optB88-vdW//rev-vdW-DF2 gives the dissociation of adsorbed CH3OH into CH2OH* and H* on Ru(10-15) bearing 1.2 2,4-dimethylpentadienyl per nm² (1.69 nm² cell, dmpd: 2,4-dimethylpentadienyl) (remark: the same calculation in rev-vdW-DF2 missed its lab check on clean surfaces' barriers; the clean surface's cell may differ in width) a transition-state energy relative to that on the clean surface, both referenced to the gas phase of 0.10 eV. r2SCAN+rVV10//rev-vdW-DF2 predicts that the reaction HCOOH* → HCO* + OH* on Ir(111) precovered with 1.9 (Cp) per nm² (surface cell area 1.61 nm²) (remark: the same calculation in rev-vdW-DF2 missed its lab check on clean surfaces' barriers; the layer has a lower arrangement that the search missed; the clean surface's cell may differ in width) has a transition-state energy relative to that on the clean surface, both referenced to the gas phase of 0.05 eV. r2SCAN+rVV10//rev-vdW-DF2 predicts that the reaction Ti(N(CH3)2)3(Cp)* → Ti(N(CH3)2)2(Cp)* + N(CH3)2* on Si-terminated C54-TiSi2(111) precovered with 13.2 H per nm² (surface cell area 1.82 nm²) (remark: the same calculation in rev-vdW-DF2 missed its lab check on clean surfaces' barriers; the surface itself rearranges; counts from the reactant's rearranged layer; the top may be too high, as its layer is in a higher form than the reactant's; the search may have missed a lower arrangement of the layer; may include a further rebuilding of the surface; it binds differently on the clean surface) has a transition-state energy relative to that on the clean surface, both referenced to the gas phase of 0.75 eV. r2SCAN+rVV10//rev-vdW-DF2 gives the reaction Rh(hfac)(CO)2* → Rh(CO)2* + hfac* on Rh(211) precovered with 4.5 Si per nm² (1.78 nm² cell, hfac: hexafluoroacetylacetonate) (remark: the same calculation in rev-vdW-DF2 missed its lab check on clean surfaces' barriers; DFT didn't follow the whole path; the slab's lower magnetic state isn't used; it binds differently on the clean surface; the clean surface's value is doubtful) a transition-state energy relative to that on the clean surface, both referenced to the gas phase of 0.32 eV.